First-principles data

Crystal & Space group & Case & Theory & Remark & Result & experimental value \\
\hline
rhombohedral Mn$_3$VO$_8$ & R$\bar{3}$m & sheet, 2 layers thick & DFT-PBE & - & calculated band gap 0.00 eV & - \\
double perovskite MoMgSr$_2$O$_6$ & I4/m & - & r²SCAN+rVV10 & - & formation energy -2.96 eV per atom & - \\
trigonal CuIrRb$_4$C$_4$ & P$\bar{3}$m1 & - & MACE-MPA-0 (machine-learned potential) & - & bulk modulus 36 GPa & - \\
monoclinic MgSiO$_3$ & C2/m & (100) facet, t$_{film}$ = 5.2 Å & HSE06@PBE & - & calculated band gap 4.57 eV & bulk MgSiO3 (enstatite, Pbca): band gap 8.8 eV (300 K, normal-incidence specular reflectance) \\
monoclinic NbOI$_2$ & C2 & sheet, 3 layers thick & PBE+D3(BJ) & - & calculated smallest direct gap 0.767 eV & - \\
ordered BiSbSe$_{0.5}$TeS$_{1.5}$ & - & sheet & PBEsol+D3 & doubtful & ionization energy 5.27 eV & - \\
La3Y & P63/mmc & (0001) surface, 12.0 Å film & DFT-PBEsol & - & density of states within about 0.2 eV of the Fermi level 2.083 states/eV per atom & - \\
S-phase Al$_2$CuMg & - & (001) facet, t$_{film}$ = 14.1 Å & DFT (LDA) & - & work function 4.42 eV & - \\
delta-WN & P-6m2 & (11-20) surface, 10.0 Å film & DFT-PBEsol & - & work function 4.54 eV & WN (phase not stated): work function 5 eV \\
NaLiBi2O6 & R32 & - & SevenNet-l3i5+D3(BJ) (machine-learned potential) & doubtful: the cell and its end members may not have kept one structure & energy of mixing from LiBiO3 and NaBiO3 in the R-3c structure 19.88 meV/atom & - \\
Sc2In2AlN5 & R3m & neutral Al-on-Sc antisite (site 2 of 2), 40-atom cell, from the pure elements & PET-OMat-S (machine-learned potential) & - & formation energy 2.00 eV & - \\
fcc Pb & - & (001) facet, t$_{film}$ = 14.8 Å & PET-MAD-S 1.6 (machine-learned potential) & - & surface energy 0.36 J/m² & Pb (fcc, Fm-3m): mean surface energy 0.56 J/m² \\
cubic TaZr$_3$C$_4$ & Pm$\bar{3}$m & - & DFT-PBEsol & doubtful & energy of mixing from ZrC and TaC in the Fm-3m structure -14.65 meV/atom & - \\
orthorhombic BiInNi$_2$ & Pmn2$_1$ & - & DFT-PBEsol & - & volume 16.9 Å³ per atom & - \\
trigonal ordered TiSnS$_{3.5}$Se$_{0.5}$ & P3m1 & Al atom occupying a Sn lattice site ($\mathrm{Al_{Sn}}$) (site 2 of 2), 1/6 substitution & DFT-PBE & doubtful: it includes the strain energy of another functional's geometry & substitution energy -0.74 eV & - \\
NiGe & - & (100) film, ~8 Å thick, outermost Ge replaced by Si & DFT-PBE & - & work function 4.77 eV & - \\
orthorhombic IrWO$_4$ & Cmmm & (010) facet, t$_{film}$ = 13.3 Å & DFT (LDA) & - & density of states within about 0.2 eV of the Fermi level 0.355 states/eV per atom & - \\
Cd2SeTe & P3m1 & (11-20) surface, 6.7 Å film & HSE06@PBE & - & calculated band gap 2.46 eV & - \\
rhombohedral Co$_2$Ta & R$\bar{3}$m & neutral Ta-on-Co antisite defect ($\mathrm{Ta_{Co}}$) (site 1 of 2), in-plane strain: +1% biaxial, plane: (111), cell size: 24 atoms, μ_Co at the Co-rich limit & PET-OMat-S (machine-learned potential) & - & formation energy 1.51 eV & - \\
cuprite (Cu$_2$O) & - & H atom occupying an O lattice site ($\mathrm{H_{O}}$), 1/8 substitution & DFT-PBE & - & lattice constant a 4.247 Å; mean distance from the doped site to its 4 nearest neighbours 1.636 Å; change in volume per atom -3.556 % & - \\
Cd5STe4 & R3m & (11-20) surface, 6.9 Å film & DFT-r2SCAN & - & calculated band gap 1.83 eV & - \\
trigonal Zn$_5$CdS$_5$O & P3m1 & - & DFT (LDA) & - & shear modulus (Hill average) 21.27 GPa; Young's modulus (Hill average) 58.96 GPa; elastic constant C11 106.9 GPa; elastic constant C12 80.93 GPa; elastic constant C13 59.80 GPa; elastic constant C33 165.0 GPa & - \\
rhombohedral ordered InP$_{0.5}$Sb$_{0.5}$ & R3m & Se atom occupying a Sb lattice site ($\mathrm{Se_{Sb}}$), 1/7 substitution & DFT-PBEsol & - & lattice constant a 4.375 Å; lattice constant c 21.47 Å; mean distance from the doped site to its 4 nearest neighbours 2.735 Å; change in volume per atom -0.661 % & - \\
HfTi2Nb3C5N & Cm & - & PW91 & - & density of states within about 0.4 eV of the Fermi level 0.297 states/eV per atom & - \\